First-principles data

PBEsol run on titanium platinum lead silicide Ti₃Pt₃PbSi₂ [Imm2] finished: lowest q = 0 optical phonon frequency ν_opt (minus sign if imaginary) = 89.37 cm-1
PBEsol run on sodium platinum sulfide NaPt₂S₃ [R3̄m], constrained to the NaPt₂Se₃ lattice finished: lowest q = 0 optical phonon frequency ν_opt (minus sign if imaginary) = 43.85 cm-1
LDA run on Cd₅HgSe₄Te₂ [P3m1] finished: lowest q = 0 optical phonon frequency ν_opt (minus sign if imaginary) = 17.79 cm-1
r2SCAN run on sodium aluminum selenide NaAlSe₂ [C2/c], -1.6% (001) biaxial strain finished: lowest q = 0 optical phonon frequency ν_opt (minus sign if imaginary) = 63.38 cm-1
r2SCAN+D3(BJ) run on Mo2S2SeTe [Cm], +2% biaxial strain in the (100) plane, other dimensions held finished: lowest q = 0 optical phonon frequency ν_opt (minus sign if imaginary) = 105.9 cm-1
r2SCAN run on Ti5Te [Cmmm], at 4 GPa finished: lowest q = 0 optical phonon frequency ν_opt (minus sign if imaginary) = 141.7 cm-1
PBEsol run on CdSiN₂ [I4̄2d] finished: lowest q = 0 optical phonon frequency ν_opt (minus sign if imaginary) = 124.9 cm-1, mean phonon thermal conductivity κph at a temperature of 300 K = 25.23 W/mK, κ_lat ⊥ c at 300 K = 25.98 W/mK, c-axis lattice thermal conductivity at 300 K = 23.75 W/mK, isotopically pure lattice thermal conductivity κ_pure at 300 K, averaged over x, y and z = 26.88 W/mK
SevenNet-0 (machine-learned potential) run on iron cobalt nickel nitride FeCo₂NiN [P4/mmm], constrained to the FeCo₂PdN lattice finished: lowest q = 0 optical phonon frequency ν_opt (minus sign if imaginary) = 66.14 cm-1
r2SCAN run on MgCd2Zn2Te5 [R3m] finished: lowest q = 0 optical phonon frequency ν_opt (minus sign if imaginary) = 22.69 cm-1
LDA run on pyrite-type MgO₂ finished: lowest q = 0 optical phonon frequency ν_opt (minus sign if imaginary) = 219.1 cm-1, average high-frequency dielectric constant = 3.048, orientationally averaged refractive index in the long-wavelength limit = 1.746, birefringence n∥ − n⊥ relative to the optic axis = 0.000
HSE06 run on Be₃HgS₃Se [P3m1] finished: lowest q = 0 optical phonon frequency ν_opt (minus sign if imaginary) = 43.24 cm-1
PBEsol run on Y-In-Ga compound Y₂InGa [Amm2] finished: lowest q = 0 optical phonon frequency ν_opt (minus sign if imaginary) = 76.10 cm-1, electron-phonon coupling strength λ = 0.372, electron mean free path at 300 K = 3.973 nm